Crystal & Space group & Method & Remark & Total magnetic moment per atom [μ_B/atom] \\
\hline
W$_2$Ni$_3$Si & P6$_3$/mmc & r²SCAN & the magnetic order is undecided & 0.26 \\
UWSi & Pnma & r²SCAN & - & 0.54 \\
KInTe$_2$ & I4/mcm & HSE06 & - & 0.00 \\
LaGeI & P-3m1 & rev-vdW-DF2 & - & 0.00 \\